DFT results

ScHBrCl (space group P6_3mc, #186) (at 300 K) was studied in r²SCAN+rVV10, where its frequency at 50% cumulative lattice thermal conductivity for 100 nm grains equals 86 cm⁻¹ and its frequency at 90% cumulative lattice thermal conductivity for 100 nm grains equals 164 cm⁻¹.
Within r²SCAN+rVV10, WMoTe2Se2 (space group P-6m2, #187) (at 300 K) is found to have a frequency at 50% cumulative lattice thermal conductivity for 100 nm grains of 74 cm⁻¹ and a frequency at 90% cumulative lattice thermal conductivity for 100 nm grains of 114 cm⁻¹.
Within r²SCAN, Y2HfS5 (space group Pnma, #62) (at 300 K) is found to have a frequency at 50% cumulative lattice thermal conductivity for 100 nm grains of 61 cm⁻¹ and a frequency at 90% cumulative lattice thermal conductivity for 100 nm grains of 158 cm⁻¹.
Within r²SCAN+U, Sr2FeF7 (space group P2_1/c, #14) (at 300 K) is found to have a frequency at 50% cumulative lattice thermal conductivity for 100 nm grains of 53 cm⁻¹ and a frequency at 90% cumulative lattice thermal conductivity for 100 nm grains of 149 cm⁻¹.
Within r²SCAN, MgSnTeO6 (space group P-31c) (at 600 K) is found to have a frequency at 50% cumulative lattice thermal conductivity for 100 nm grains of 100 cm⁻¹ and a frequency at 90% cumulative lattice thermal conductivity for 100 nm grains of 266 cm⁻¹.
CoCrSe2 (space group Pmm2) (at 300 K) was studied in r²SCAN+rVV10, where its frequency at 50% cumulative lattice thermal conductivity for 100 nm grains equals 56 cm⁻¹ and its frequency at 90% cumulative lattice thermal conductivity for 100 nm grains equals 125 cm⁻¹.
Within r²SCAN, MgRuIrO6 (space group P-31c) (at 300 K) is found to have a frequency at 50% cumulative lattice thermal conductivity for 100 nm grains of 105 cm⁻¹ and a frequency at 90% cumulative lattice thermal conductivity for 100 nm grains of 241 cm⁻¹.
Yb2CuGe4O12 (space group P-1, #2) (at 300 K) was studied in r²SCAN, where its frequency at 50% cumulative lattice thermal conductivity for 100 nm grains equals 65 cm⁻¹ and its frequency at 90% cumulative lattice thermal conductivity for 100 nm grains equals 236 cm⁻¹.
Within r²SCAN+rVV10, ordered Sn0.5Ge0.5S (space group Pmc2_1, #26) (at 600 K) is found to have a frequency at 50% cumulative lattice thermal conductivity for 100 nm grains of 56 cm⁻¹ and a frequency at 90% cumulative lattice thermal conductivity for 100 nm grains of 123 cm⁻¹.
K4SnTe2Se2 (space group Pnma, #62) (at 300 K) was studied in r²SCAN+rVV10, where its frequency at 50% cumulative lattice thermal conductivity for 100 nm grains equals 22 cm⁻¹ and its frequency at 90% cumulative lattice thermal conductivity for 100 nm grains equals 78 cm⁻¹.
MnSnSb2O8 (space group Cmmm, #65) (at 300 K) was studied in r²SCAN+U, where its frequency at 50% cumulative lattice thermal conductivity for 100 nm grains equals 119 cm⁻¹ and its frequency at 90% cumulative lattice thermal conductivity for 100 nm grains equals 267 cm⁻¹.
MnHfO3 (space group R-3, #148) (at 600 K) was studied in r²SCAN+U, where its frequency at 50% cumulative lattice thermal conductivity for 100 nm grains equals 67 cm⁻¹ and its frequency at 90% cumulative lattice thermal conductivity for 100 nm grains equals 219 cm⁻¹.
CsCoF3 (space group C2/m, #12) (at 300 K) was studied in r²SCAN+U, where its frequency at 50% cumulative lattice thermal conductivity for 100 nm grains equals 46 cm⁻¹ and its frequency at 90% cumulative lattice thermal conductivity for 100 nm grains equals 197 cm⁻¹.
Ta2Sb2S7 (space group Imm2, #44) (at 600 K) was studied in r²SCAN+rVV10, where its frequency at 50% cumulative lattice thermal conductivity for 100 nm grains equals 44 cm⁻¹ and its frequency at 90% cumulative lattice thermal conductivity for 100 nm grains equals 113 cm⁻¹.
Cs4Pa3O10 (space group I4/mmm, #139) (at 600 K) was studied in r²SCAN, where its frequency at 50% cumulative lattice thermal conductivity for 100 nm grains equals 81 cm⁻¹ and its frequency at 90% cumulative lattice thermal conductivity for 100 nm grains equals 319 cm⁻¹.
Within r²SCAN+U, Mn3CrO8 (space group P6_3mc, #186) (at 600 K) is found to have a frequency at 50% cumulative lattice thermal conductivity for 100 nm grains of 103 cm⁻¹ and a frequency at 90% cumulative lattice thermal conductivity for 100 nm grains of 254 cm⁻¹.